[r2SCAN+rVV10] LaPb3(111) on CdBr2(0001) [4H polytype] (remark: this method failed a lab check: work of separation): work of separation (WoS) = 0.35 J m-2
[r2SCAN+rVV10] GaSb(110) on CuAlTe2(110): interfacial separation energy per unit area = 1.13 J m-2, minimum distance across the interface = 2.51 Å, interface dipole barrier = -0.05 eV
[r2SCAN+rVV10] Rh2S3(010) on As2Se3(010): work of separation (WoS) = 0.58 J m-2, minimum interfacial distance = 2.45 Å, potential step due to the interface dipole = 0.69 eV
[r2SCAN+rVV10] AgMg(110)/Zr-terminated aluminium diboride-type ZrB2(0001): interfacial cleavage energy = 2.84 J m-2, work of adhesion (capped at twice the metal surface energy) = 2.18 J m-2, contact angle (CA) = 0 degrees, separation between the metal and substrate slabs = 2.65 Å